Computed values

We ran DFT-HSE06 on an O vacancy in the interface region of SiO2 on Si(001), model 3 (0.1 Å into the amorphous SiO2 from interface 1, total charge 0, reaction: Si-Si + NH3 → Si-NH2 + H-Si) (remark: one path at one site in one model; the bonds that change differ from those named; may include a change elsewhere in the stack; not checked against measurements) and found that its forward energy barrier is 1.68 eV, its back-reaction barrier, E_b,rev is 2.02 eV and its energy difference between final and initial states, E_f − E_i is -0.34 eV.
We ran RPBE on an O vacancy near the interface of SiO2 on 4H-SiC, polar (0001)/(000-1) faces (2.6 Å into the amorphous SiO2 from interface 2, the C face, (000-1), of 4H-SiC against SiO2, total charge 0, reaction: Si-Si + H2 → Si-H + H-Si) (remark: one path at one site in one model; not checked against measurements) and found that its forward energy barrier is 2.17 eV, its back-reaction barrier, E_b,rev is 2.90 eV and its energy difference between final and initial states, E_f − E_i is -0.73 eV.
We ran RPBE on a Ga dangling bond (backed by two As and one O) near the interface of Al2O3 on cation-terminated In0.5Ga0.5As(001) (0.5 Å into the In0.5Ga0.5As from interface 1, the upper cation-terminated (001) face of In0.5Ga0.5As against Al2O3, total charge 0, reaction: Ga-H → H in one of that atom's back bonds) (remark: one path at one site in one model; the bonds that change differ from those named; not checked against measurements) and found that its forward energy barrier is 1.29 eV, its back-reaction barrier, E_b,rev is 0.05 eV and its energy difference between final and initial states, E_f − E_i is 1.24 eV.